First-principles data

monoclinic Tl2WCl4Br2 in C2/m
functional: mBEEF
N(E) within ~0.4 eV of EF: 0.818 states/eV per atom

rhombohedral Y8GeAs4S3 in R-3m, neutral V_As center (site 1 of 2), cell size N_atoms = 32
functional: r2SCAN
N(E) within ~0.4 eV of EF: 0.286 states/eV per atom

tetragonal Nb2Ir2In in P4/mbm
functional: optB88-vdW
N(E) within ~0.4 eV of EF: 0.529 states/eV per atom

tetragonal Hf2ZrNbN4 in I-4m2, neutral N_i center, cell size N_atoms = 32
functional: HSE06
N(E) within ~0.4 eV of EF: 0.274 states/eV per atom

ZrAuGe2 in P4/mmm, Pd substituting for Au, 1 in 8
functional: PBEsol
N(E) within ~0.4 eV of EF: 0.446 states/eV per atom

VSnS2Se2 in P-3m1, Bi substituting for Sn, 1 in 4
functional: r2SCAN+D3(BJ)
N(E) within ~0.4 eV of EF: 0.415 states/eV per atom
spin polarisation in the vicinity of the Fermi level: 62.63 %
total spin moment per cell: 4.028 μB
highest spin magnetic moment among all atomic sites: 1.366 μB

tetragonal CoAg2Al2 in I4mm, In_Al center (12-fold site), 1 in every 10 substituted
functional: r2SCAN+rVV10
N(E) within ~0.4 eV of EF: 0.373 states/eV per atom
spin polarisation in the vicinity of the Fermi level: -20.09 %
total spin moment per cell: 5.606 μB
highest spin magnetic moment among all atomic sites: 1.272 μB

trigonal Pt3Cu2 in P-3m1, Zn_Cu center, 1 in every 14 substituted
functional: HSE06
N(E) within ~0.4 eV of EF: 0.455 states/eV per atom

tetragonal Ta2Co in I4/mcm
functional: HSE12
N(E) within ~0.4 eV of EF: 0.582 states/eV per atom

YScCTe in P63mc, neutral C interstitial, 32-atom cell
functional: PBEsol
N(E) within ~0.4 eV of EF: 0.300 states/eV per atom

cubic MgYNiCu in F-43m
functional: HSE12s
N(E) within ~0.4 eV of EF: 0.559 states/eV per atom

hexagonal ZrIrSn in P-62c
functional: HSE06
N(E) within ~0.4 eV of EF: 0.265 states/eV per atom

trigonal Pt2Ge in P31m, Sb_Pt center (10-fold site), 1 in every 18 substituted
functional: r2SCAN
N(E) within ~0.4 eV of EF: 0.309 states/eV per atom

tetragonal La2Ir4GeAs3 in P-4m2
functional: r2SCAN
N(E) within ~0.4 eV of EF: 0.500 states/eV per atom

cubic Co26Pb in Fm-3m
functional: TM
N(E) within ~0.4 eV of EF: 1.017 states/eV per atom
spin polarisation in the vicinity of the Fermi level: -67.91 %
highest spin magnetic moment among all atomic sites: 1.787 μB

orthorhombic PbPdO2 in Imma
functional: MS-PBEl
remark: doubtful: the average over energy may be far from the value at the Fermi level itself, and can even change the other way
N(E) within ~0.4 eV of EF: 0.060 states/eV per atom